Computed values

| formula | space group | functional | average volume per atom [Å³/atom] |
|---|---|---|---|
| trigonal ZrTa$_2$C$_3$ | #164 | MACE-MPA-0 (machine-learned potential) | 11.7 |
| monoclinic BeGeAs$_2$ | #8 | PET-OMat-S (machine-learned potential) | 20.4 |